Simulation summary

| crystal | system | functional | remark | result |
|---|---|---|---|---|
| a-SiO2 (4.1 OH/nm²) | reaction CCTBA → Co2(CO)5(C6H10)* + CO (CCTBA = dicobalt hexacarbonyl tert-butylacetylene), 1.45 nm² cell, gas at 10 Pa | transition-state theory on r2SCAN+rVV10 | this method missed its lab check on sticking probabilities; a lower path may exist; one patch of a glass that a learned potential made; the saddle may be that of another motion; the slab has a lower form | Arrhenius activation energy for reaction from the adsorbed state (250 °C) 1.87 eV; log10 of the prefactor of the reaction from the adsorbed state in s⁻¹ at 250 °C 15.2; log10(k/s⁻¹) from the adsorbed state at 250 °C -2.9; log10 of the backward rate constant (s⁻¹) at 250 °C 8.4; log10 γ (γ = reaction probability per collision) at 250 °C -12.8 |
| amorphous Si3N4 surface with 4.3 NH2 nm⁻² and 4.3 NH nm⁻² | reaction NH2* + imidazole → N2C3H3* + NH3, 1.16 nm² cell, gas at 10 Pa | transition-state theory on rev-vdW-DF2//r2SCAN+rVV10 | this method missed its lab check on sticking probabilities; its edge-sharing tetrahedra may be unusually reactive; one patch of a glass that a learned potential made; other bonds change too; the slab has a lower form; with estimated vibrations | Arrhenius activation energy for reaction from the adsorbed state (250 °C) 1.65 eV; log10(k/s⁻¹) from the adsorbed state at 250 °C -3.5; log10 of the backward rate constant (s⁻¹) at 250 °C 0.6; log10 γ (γ = reaction probability per collision) at 250 °C -13.1 |